compound, space group, functional, result, experiment
BiGaTe (bismuth gallium telluride), "Pm, monoclinic", r²SCAN+rVV10, me* 0.25 m₀, -
intermetallic Ca8In2Ga, "C2/m, monoclinic", DFT (r2SCAN), elastic stiffness C46 0.5 GPa, -
Ba3ZnIn, P21/c, DFT (r2SCAN), nearest-neighbour In–In distance 2.97 Å; closest Zn–In contact distance 3.38 Å; closest Ba–Zn contact distance 3.42 Å; closest Ba–In contact distance 3.49 Å, -
C14 HfAl2, P63/mmc, DFT (r2SCAN), modulus of rigidity 101 GPa; E 240 GPa; Poisson ratio 0.19; density ρ 7.53 g cm⁻³; incompressibility K 128 GPa; universal elastic anisotropy index 0.02, density 7.532 g/cm³ (X-ray)
Li4PbCu3F12, Im-3, r²SCAN+U, main component Vzz of the EFG tensor at Li 0.066 ×10²¹ V/m²; η of the EFG at Li 0.00; Li quadrupolar coupling magnitude 0.064 MHz; highest zero-field quadrupole resonance frequency of the Li nuclei 0.032 MHz; main component Vzz of the EFG tensor at Pb 0.00 ×10²¹ V/m²; main component Vzz of the EFG tensor at Cu -16.3 ×10²¹ V/m², -
intermetallic Sc5Mg4Ga, "P4/mmm, tetragonal", DFT (r2SCAN), plasma frequency ωp 2.89 eV; Fermi-surface rms average of vF 3.01 ×10⁵ m/s; ρλ 19.9 ×10⁻¹⁶ Ω m²; minimum unscreened plasma frequency 2.60 eV; Drude plasma energy (maximum over directions) 3.03 eV; product of bulk resistivity and mean free path (ρ0λ) along the optimal axis 17.9 ×10⁻¹⁶ Ω m², -
LiSbTeO6, P-31c, DFT (r2SCAN), occupation n_5p per Te atom 1.3; DOS-weighted average of E − E_VBM over occupied Te 5p states -4.98 eV; occupation n_2p per O atom 5.0; DOS-weighted average of E − E_VBM over occupied O 2p states -2.13 eV, -
LiSr2Al(CN2)4, "C2/c, monoclinic", r²SCAN shifted to the HSE06 gap, "refractive index for 589 nm light polarised at an angle of 29° to the a-axis 1.60; refractive index (589 nm, 59° from c) 1.62; refractive index along the b axis at 589 nm 2.20", -